Calculated properties

dissociation of adsorbed AlHCl into adsorbed AlCl and H on Ru(0001) by r²SCAN+rVV10//rev-vdW-DF2 (remark: the same calculation in rev-vdW-DF2 missed its lab check) -> activation barrier relative to the adsorbed reactant 0.06 eV
amorphous HfO2 (6.7 F nm⁻²), ligand transfer F* + SiCl2(CH3)2 → Cl* + SiFCl(CH3)2, which hands Cl to a top Hf atom (originally bonded to 5 F and 1 O), 1.19 nm² surface cell by r²SCAN+rVV10 (remark: one patch of a glass that a learned potential made; the surface is metastable, as it has a lower form) -> chlorine-hafnium distance in the transition-state geometry, for the bond that forms 2.61 Å, silicon-fluorine distance in the transition-state geometry, for the bond that forms 1.90 Å, interatomic Si-Cl distance in the activated complex (bond cleaved by the reaction) 2.38 Å, interatomic F-Hf distance in the activated complex (bond cleaved by the reaction) 2.06 Å, lower bound for the TS imaginary mode (magnitude) 80 cm^-1